DFT results

Task: estimate the r²SCAN+rVV10 result for CaIn₂S₄ (Fddd, no. 70).
Answer: magnetic moment 0.00 μB/atom

Task: estimate the DFT-r2SCAN result for the (10-14) surface of Ta9C2N7 (R-3m).
Answer: surface energy 2.87 J/m2

Task: estimate the DFT-r2SCAN result for the (001) surface of YHfTaO6 (P21/c) (against: SiC) (remark: about 0.5 eV less on a face of like energy).
Answer: semilocal ionisation energy 7.76 eV and semilocal electron affinity 2.90 eV

Task: estimate the r²SCAN+rVV10 result for K₈Sr₈Sn₈HCl₃₈F (P1, no. 1).
Answer: shear modulus 13 GPa and Young's modulus 35 GPa

Q: What does r²SCAN+U give for CaNdNiTaO₆ (P-1, no. 2) (remark: 4f moments left out)?
A: The magnetic moment is 0.00 μB/atom.

Task: estimate the r²SCANh result for Ba₂Sn₂AsP₃ (Fmm2, no. 42).
Answer: computed band gap 0.70 eV

Q: What does DFT-PBEsol give for Ta₈Pt₂C₇ (01-16) (P-3m1, no. 164)?
A: The work function is 3.91 eV.

Task: estimate the DFT-PBEsol result for Mg2Cu3Be (P63/mmc).
Answer: density 5.22 g/cm³, energy above competing phases 9 meV/atom and states at Fermi level 0.38 per eV per atom

Q: What does DFT-r2SCAN give for KSc₁₇Se₂₅ (P1, no. 1)?
A: The density is 4.08 g/cm³, the energy above competing phases is 32 meV/atom, the cohesive energy is 5.01 eV/atom and the states at Fermi level is 0.21 per eV per atom.

Task: estimate the DFT-r2SCAN result for neutral V_O in PtTiO₄ (Cmmm, no. 65) (under oxygen-rich conditions).
Answer: formation energy 2.73 eV

Q: What does r²SCAN+U give for Y₈CdMn₇O₂₄ (P-1, no. 2)?
A: The density is 5.75 g/cm³ and the energy above competing phases is 21 meV/atom.

Task: estimate the DFT-r2SCAN result for NiB48As8 (Cm).
Answer: shear modulus 175 GPa and Young's modulus 403 GPa